According to r2SCAN+rVV10, I4/mcm Zr2Si(101) on Pm-3m TbMg(100) has a work of interfacial separation of 2.48 J m-2, a shortest nearest-neighbor distance across the interface of 2.78 Å and a work function difference (Zr2Si minus TbMg) of 0.484 eV.

According to r2SCAN+rVV10, a film of cubic GaAs (110) on tetragonal Si3Ge (112) [diamond structure (110)] has a work of interfacial separation of 2.46 J m-2, a shortest nearest-neighbor distance across the interface of 2.37 Å and an interface dipole Δ of -0.225 eV.

At the r2SCAN+rVV10 level, a film of tetragonal Ca4Bi2O (001) on cubic BeS (110) shows a work of interfacial separation of 0.353 J m-2, a shortest nearest-neighbor distance across the interface of 2.88 Å and an interface dipole Δ of -0.430 eV.

At the r2SCAN+rVV10 level, a film of cubic Pt (100) on hexagonal TaB2 (10-12) shows a work of interfacial separation of 5.28 J m-2, a shortest nearest-neighbor distance across the interface of 2.11 Å and a work function difference (Pt minus TaB2) of 1.67 eV.

According to r2SCAN+rVV10, a film of cubic Ni (100) on cubic MgS (100) (remark: this method failed a lab check: work of separation) has a work of interfacial separation of 1.53 J m-2.

At the r2SCAN+rVV10 level, a film of cubic LiF (100) on tetragonal PrOI (001) shows a work of interfacial separation of 0.205 J m-2, a shortest nearest-neighbor distance across the interface of 3.18 Å and an interface dipole Δ of -0.0881 eV.

At the r2SCAN+rVV10 level, Fm-3m SrS(100) on P4/nmm BaHfN2(001) shows a work of interfacial separation of 1.08 J m-2, a shortest nearest-neighbor distance across the interface of 2.94 Å and an interface dipole Δ of 1.70 eV.

At the r2SCAN+rVV10 level, a film of monoclinic Ta2Te3 (20-1) on rhombohedral NaErS2 (0001) (remark: this method failed a lab check: work of separation) shows a work of interfacial separation of 0.294 J m-2.